Computed values

TiPb3O6 (P4bm), share: 17 | PBE0 with 17% exact exchange | band gap calculated using PBE0 with 17% Hartree–Fock exchange 2.32 eV